At the LAK level, white tin (tin) (+0.8% biaxial strain in the (100) plane) shows a calculated bandgap of 0.0 eV. In the lab, unstrained Sn (I41/amd) shows a band gap of 0 eV (a metal, no gap). At the HSE06 level, chalcopyrite copper aluminum diselenide (+2.25% uniaxial strain along [110]) shows a calculated minimum direct energy gap of 2.228 eV, a strain energy of 2.661 meV atom⁻¹ and a uniaxial normal stress (compression negative) of 1.712 GPa. Measurements on unstrained CuAlSe2 (I-42d) find a band gap of 2.72 eV (298 K, direct).